First-principles data

Calculations on trigonal B1 C1 Nb1 V1 (space group P3m1, No. 156) (lattice parameters set to VNbCN values) with r2SCAN yield an electronic density of states near the Fermi level (within about 0.2 eV) of 0.458 states/eV per atom, a mean Fermi speed of 4.320 10⁵ m/s, a direction-averaged ωp of 4.928 eV, a Drude ħω_p (ab-plane component) of 5.226 eV, an intraband plasma frequency ωp (E ∥ c) of 4.271 eV and a directionally averaged resistivity–mean free path product of 9.616 10⁻¹⁶ Ω m².